First-principles data

formula, theory, remark, result
amorphous Hf-Si-Mg-O (cation ratio Hf:Si:Mg = 57:24:19), r2SCAN, a learned potential made the glass, DC dielectric constant 13.305
amorphous Zr51Si29N20, r2SCAN, a learned potential made the glass, Kubo–Greenwood electrical resistivity at room temperature 250 micro-ohm cm